K2Ag2PaSe4 (No. 12)
functional: r2SCAN+rVV10
magnitude of the Pa spin magnetic moment with spin-orbit coupling: 0.90 Bohr magnetons

ZrTaZn6 (P4/mmm)
functional: r2SCAN meta-GGA
rigidity modulus: 63.1 GPa
tensile modulus: 162 GPa
Poisson's ratio (μ): 0.28
ρ: 8.89 g/cm³
K: 124 GPa
universal anisotropy factor AU: 0.84